Simulation summary

We ran r2SCAN on hexagonal Cu₂NiSe₃ in P6̄m2 and found that its net moment is 0.2 μB per atom.
When Fe3CoPtNi in P4mm is calculated with revPBE, the net moment is 1.8 μB per atom.